Calculations on layered LiRhO2 (R-3m) (element: Li) with r2SCAN, harmonic yield an RMS displacement of Li along one axis at 298 K (r2SCAN) of 0.145 Å.